When Si_N (inner site) in free-standing monolayer WSi2N4 is calculated with HSE (remark: the same atoms are lower as another defect; such values missed their lab check), the transition level above valence band (0/-1) is 0.59 eV, the transition level below conduction band (0/-1) is 2.05 eV and the transition level relative to the vacuum level (0/-1) is -4.89 eV.
When Gd_Hf–V_O complex at the 180° (010) domain wall in orthorhombic Pca2_1 Hf0.5Zr0.5O2 (X_2^- mode changes sign across the DW, polar layers unshifted (locally Pbca), [001] layered cation ordering, q = +1, pair at (0, 0, 0) and (0.25, -0.25, 0.25) in the nonpolar reference cell, O_3c site, 1 pair/53 Å² of DW, DW motion by O shifts across the cation plane) is calculated with r2SCAN+rVV10 (remark: not checked against measurements; uncorrected for its images' field, which can attract the wall), the barrier for the wall to step through the defect (easier direction) is 0.858 eV, the barrier for the wall to step through the defect (harder direction) is 1.002 eV, the highest overall climb for the wall to pass the defect (easier direction) is 0.955 eV and the highest overall climb for the wall to pass the defect (harder direction) is 1.002 eV.
We ran rev-vdW-DF2//r2SCAN+rVV10 on bis(ethylcyclopentadienyl)ruthenium adsorbed on a full inhibitor layer of hexafluoroacetylacetone (enol) (bound by Hhfac + NH2* → C5HO2F6* + NH3; 1.7 per nm²) on a-Si3N4 surface bearing 4.3 NH2 groups and 4.3 NH groups per nm² (surface cell area 1.16 nm²) (remark: not checked against measurements; one patch of a glass that a learned potential made; the slab has a lower form) and found that its molecular adsorption energy (negative if bound) is -0.57 eV.
We ran HISS on hydrogen interstitial (H_i) in amorphous In-Sn oxide with In:Sn = 9:1 (153-atom model no. 5) (remark: a learned potential made the glass; the activation energy is too high, to judge by measurements) and found that its long-range migration barrier from the deepest site (charge +1) is 1.09 eV.